DFT results

[PBEsol ΔSCF on r2SCAN+rVV10 geometries] β-Si3N4(0001) surface with 6.0 NH2 and 6.0 NH groups per nm², surface N atom (bonded to 2 H and Si, and to Ti of the adsorbate; level with the adsorbate-free surface's top heavy atom) beside intact adsorbed TiF4, coverage 0.67 per nm² (remark: its lab check passed, but had no case like this): BE(N 1s) relative to E_vac of the surface prior to adsorption (single-line experimental calibration) = 403.16 eV, N 1s core-level shift with respect to the substrate line = 2.60 eV